orthorhombic Ra₃Bi₄O₁₂ [No. 65] by PBEsol => bulk modulus B 113 GPa
CsGa3Sb4 [C222], (010) surface by r²SCAN+rVV10 => ionization potential 1.63 eV
rhombohedral HgBe₄Te₄ [No. 160] by r2SCAN => bulk modulus B 51 GPa
cubic CdCoCr₄O₈ [No. 216], temperature: 300 by Boltzmann equation in PET-OMat, on a structure that the potential relaxed and DFT didn't => average lattice thermal conductivity at 300 K from the Boltzmann transport equation with a machine-learned potential 16.24 W m-1 K-1, largest principal value of the lattice thermal conductivity tensor at 300 K (machine learning interatomic potential, phonon BTE) 16.24 W m-1 K-1, lattice contribution to the thermal conductivity at 300 K, minimized over direction (Boltzmann equation, ML interatomic potential) 16.24 W m-1 K-1, max/min LTC anisotropy at 300 K (MLIP-BTE) 1.00, orientation-averaged phonon thermal conductivity at 300 K excluding phonon-isotope scattering (BTE with MLIP force constants) 16.60 W m-1 K-1, average phonon linewidth-to-frequency ratio at 300 K from the Boltzmann transport equation with a machine-learned interatomic potential 0.70 %
rhombohedral GaGeCN [No. 160] by r2SCAN => modulus of rigidity 137 GPa, Young modulus 332 GPa
hexagonal Zr₂N₂Te [No. 194] by HSE06 => calculated density 6.81 g/cc, energy above the convex hull of competing phases -58 meV/atom
cubic ordered YSe₀.₇₅S₀.₂₅ [No. 221], no spin by r²SCAN+rVV10 => average volume per atom 23.0 Å³/atom
orthorhombic Al₂O₃ (alumina) [No. 36] by HSE06 => computed lowest direct bandgap 6.05 eV, calculated density 2.57 g/cc, energy above the convex hull of competing phases 71 meV/atom [experiment: Al2O3 (phase not stated): density 4 g/cm³ (fibre); Al2O3 (α (sapphire), R-3c): band gap 8.8 eV]
trigonal CuBe₂AlO₄ [No. 164] by r²SCAN+U (remark: without LO-TO splitting) => maximum zone-center phonon frequency (no LO-TO splitting) 1003 cm-1
trigonal Al₄GeSiTe₂ [No. 156] by HSE06 with independent particles => electronic contribution to the relative permittivity from HSE06 bands at the independent-particle level 9.54, HSE06 absorption coefficient at 248 nm 159.50 per μm
In5ON4 [P-3m1], (0001) surface by r2SCAN => surface energy per unit area 0.54 J m-2
delafossite AgScO₂ [No. 166] by HSE06 => ΔE_f -2.39 eV atom⁻¹
rhombohedral MgScGaTiO₆ [No. 146] by HSE06 => computed electronic band gap 5.29 eV
monoclinic Na₂LaTcO₆ [No. 4] by r2SCAN => bulk modulus B 74 GPa
tetragonal HfNb₁₄O₃₃ [No. 115], (101) facet by r2SCAN => surface energy per unit area 0.99 J m-2
Ag2Mo3Te6 [P-31m] by Meep, on r²SCAN+rVV10 => wire-grid PER at 365 nm 41.2 dB, WGP transmission T (λ = 365 nm) 61 %